Calculations on vacancy-mediated migration of In in cubic NiAl (Pm-3m) (begun from In on an Ni site and an Ni vacancy, lowest pair configuration with In relocated to an Al site) with r2SCAN (remark: not checked against measurements; the host rearranges differently round the pair and the lone vacancy) yield a solute–vacancy binding enthalpy at 0 K (positive when the pair is bound) of 0.43 eV. Calculations on W in an interstitial position in sellaite (MgF2) with r²SCAN with HSE06 band edges (remark: a lower state may be missing; an unsure finite-size correction; a charge may not be stable; such peaks were too low in GaN) yield an emission peak energy for radiative hole capture in charge state +2 of 2.76 eV. Calculations on the reaction C2H4(g) → C2H4* (addition to dangling bonds; one C atom bonds to each site) at two top atoms that face each other across a trough (bare Ge and bare Ge) on otherwise H-passivated Si(110) surface (surface supercell of 1.25 nm²) with RPBE//r²SCAN+rVV10 (remark: r2SCAN+rVV10 missed its lab check on barriers) yield a barrier height referenced to the adsorbed state of 0.06 eV, a transition-state energy relative to the separated reactants of 0.22 eV, a barrier for the reverse reaction of 1.72 eV and a maximum uphill energy along the reaction pathway, from any state to any later one of 0.22 eV. Calculations on gaseous LaCl3(thf) (name: trichloro(tetrahydrofuran)lanthanum) with binary-encounter-Bethe (BEB) theory on G0W0 levels//ωB97X-D3(BJ) (remark: not checked against measurements) yield a maximum total EI cross section of 27.9 Å² and an E(σ_max) for electron-impact ionization of 71 eV. Calculations on C in an interstitial position in rhombohedral Bi3SbTe6 (R-3m) (ordered phase of the alloy) with r²SCAN+rVV10 with HSE06 band edges (remark: a lower state may be missing; spin-orbit coupling matters here, and is left out; a charge may not be stable; this method missed its lab check) yield a trap level Et − Ev (1+/4+) of 0.14 eV and a trap depth Ec − Et (1+/4+) of 0.55 eV. With r²SCAN-D4//ωB97X-D3(BJ), we obtain for the gas-phase oxidative addition Rh(hfac)(CO) + CH3OH → RhH(CH3O)(hfac)(CO) (hfac: hexafluoroacetylacetonate) (remark: the same calculation in ωB97M-V missed its lab check on activation energies) an enthalpy of activation at 298 K (singlet pathway, from separated reactants) of -29.8 kJ/mol. Calculations on adsorbed atomic Si on the (111) surface of Cu (Fm-3m) (unreconstructed, with the A step (close-packed, with a square microfacet), on the vicinal (557) surface with terraces 12.4 Å wide, one Si per 7.6 Å of step, with Si in the terrace's middle, in an fcc hollow, bonded to 3 Cu of the terrace) with PBEsol (remark: converged only to about 0.04 eV) yield a work-function shift Δφ with respect to the clean surface of 0.03 eV. Calculations on the reaction O-SbI2* + H2O → O-SbI(OH)* + HI (co-reactant's ligand exchange; following O-H* + SbI3 → O-SbI2* + HI; the grafted Sb is bonded to one O of the surface) on α-cristobalite SiO2(101) with 4.9 single Si-OH groups per nm² (surface supercell of 1.63 nm²) with transition-state theory on HSE06-D3(BJ)//r²SCAN+rVV10 (remark: r2SCAN+rVV10 missed its lab check on barriers; a lower path may exist; the products lie above the transition state) yield a common logarithm of the rate constant in s⁻¹ for the adsorbed reactant to cross the barrier at 300 °C of 2.7 and a common logarithm of the rate constant in s⁻¹ for the adsorbed reactant to cross the barrier at 400 °C of 4.0.